First-principles data

According to r2SCAN, Fe$_2$AlO$_6$ (P321, #150) (element: Fe) has a ⁵⁷Fe IS range over all sites of 0.26 mm/s and a ⁵⁷Fe quadrupole splitting of 1.25 mm/s.